Computed values

Compound, Symmetry, System, Method, Remark, Surface energy σ [J m⁻²]
CsI5Tl4, "Immm, no. 71", "(0 1 0)-oriented surface, 10.6 Å slab", GGA-PBEsol, -, 0.1
AgCu5, "Cmmm, no. 65", "(0 1 0)-oriented surface, 10.9 Å slab", r²SCAN, -, 1.8
AgCl6InRb, "C2, no. 5", "(1 0 0)-oriented surface, 13.8 Å slab", HSE, doubtful: it includes the strain energy of another functional's geometry, 0.0
SrZnGa, Imm2, "(100) surface, 6.9 Å film", HSE, doubtful: it includes the strain energy of another functional's geometry, 0.9
CoO3Te, "Pnma, no. 62", "(0 0 1)-oriented surface, 10.5 Å slab", r2SCAN+rVV10, not the ground state; doubtful: it includes the strain energy of another functional's geometry, 0.8
CuLaPdSn2, "P4/nmm, no. 129", "(1 0 0)-oriented surface, 4.5 Å slab", HISS, doubtful: it includes the strain energy of another functional's geometry, 1.1
Pt4Ta3, "I4/mmm, no. 139", "(1 1 0)-oriented surface, 4.7 Å slab", r2SCAN+SOC, doubtful: it includes the strain energy of another functional's geometry, 2.0
AgMg5Sn4, "P4/mmm, no. 123", "(1 1 0)-oriented surface, 7.0 Å slab", WC, doubtful: it includes the strain energy of another functional's geometry, 0.7
CrNaSe2, "R3m, no. 160", "(11-20)-oriented surface, 5.6 Å slab", r²SCAN, -, 0.8
YCoGe2, Cmcm, "(100) surface, 10.2 Å film", PET-OMat-S (machine-learned potential), -, 1.2
AlGa2O6Sc, "C2/c, no. 15", "(0 0 1)-oriented surface, 10.3 Å slab", HSE, -, 1.4
AlGaSc, "Pnma, no. 62", "(1 0 0)-oriented surface, 9.9 Å slab", HSE, doubtful: it includes the strain energy of another functional's geometry, 1.6